{"compound": "orthorhombic Ag₂FeGeS₄", "space_group": "Pmn2₁, orthorhombic", "method": "r2SCAN", "V/N [Å³/atom]": 21.4}
{"compound": "SrBe13", "space_group": "Fm-3c", "method": "r2SCAN", "V/N [Å³/atom]": 10.1}
{"compound": "rhombohedral La₃ScS₆", "space_group": "R3̄, rhombohedral", "method": "r2SCAN+rVV10", "V/N [Å³/atom]": 27.4}
{"compound": "tetragonal Bi₁₆O₂₅", "space_group": "I4̄2m, tetragonal", "method": "r2SCAN+rVV10", "V/N [Å³/atom]": 16.2}